Simulation summary

At the transition-state theory with Eckart tunneling on PBE0-D3(BJ)//ωB97X-D3(BJ) level, the reaction CrO2Cl2 + HN(CH3)2 → CrO2(N(CH3)2)Cl + HCl in the gas phase (remark: the same calculation in ωB97M-V missed its lab check on rates) shows a log₁₀ of the second-order rate constant (cm³ molecule⁻¹ s⁻¹) in the infinite-pressure limit at 100 °C of -17.7, a log₁₀ of the second-order rate constant (cm³ molecule⁻¹ s⁻¹) in the infinite-pressure limit at 200 °C of -17.0, a log₁₀ of the second-order rate constant (cm³ molecule⁻¹ s⁻¹) in the infinite-pressure limit at 300 °C of -16.5 and a log₁₀ of the second-order rate constant (cm³ molecule⁻¹ s⁻¹) in the infinite-pressure limit at 400 °C of -16.2. According to transition-state theory with Eckart tunneling on r²SCAN-D4//ωB97X-D3(BJ), the gas-phase abstraction Ru(dmbd)(CO)3 + Br → Ru(CH3C(CH2)C(CH2)CH2)(CO)3 + HBr (dmbd: 2,3-dimethylbutadiene) (remark: not checked against measurements) has a log₁₀ of the second-order rate constant (cm³ molecule⁻¹ s⁻¹) in the infinite-pressure limit at 100 °C of -10.7, a log₁₀ of the second-order rate constant (cm³ molecule⁻¹ s⁻¹) in the infinite-pressure limit at 200 °C of -11.0, a log₁₀ of the second-order rate constant (cm³ molecule⁻¹ s⁻¹) in the infinite-pressure limit at 300 °C of -11.2 and a log₁₀ of the second-order rate constant (cm³ molecule⁻¹ s⁻¹) in the infinite-pressure limit at 400 °C of -11.3.